Compound	Symmetry	Functional	Imaginary part of the dielectric constant due to interband transitions at 3 eV	Imaginary part of the dielectric constant due to interband transitions at 5 eV
V$_3$Fe$_4$Ga	No. 166	r2SCAN	22	8.8